Computed values

Formula  Space group  Functional  Result
YAg3Zn2  P63/mmc  r2SCAN  mean atoms-in-molecules (AIM) basin volume for Y 16.2 Å^3; mean atoms-in-molecules (AIM) basin volume for Ag 20.5 Å^3; mean atoms-in-molecules (AIM) basin volume for Zn 17.1 Å^3
orthorhombic lanthanum titanium trioxide  -  r²SCAN+U  mean atoms-in-molecules (AIM) basin volume for La 17.6 Å^3; mean atoms-in-molecules (AIM) basin volume for Ti 7.8 Å^3; mean atoms-in-molecules (AIM) basin volume for O 12.6 Å^3
AlCo4  I4/m  r2SCAN  mean atoms-in-molecules (AIM) basin volume for Co 12.8 Å^3; mean atoms-in-molecules (AIM) basin volume for Al 5.6 Å^3
ordered MgTe0.75S0.25  Pmn2_1  r²SCAN+rVV10  mean atoms-in-molecules (AIM) basin volume for Mg 7.3 Å^3; mean atoms-in-molecules (AIM) basin volume for Te 57.0 Å^3; mean atoms-in-molecules (AIM) basin volume for S 42.3 Å^3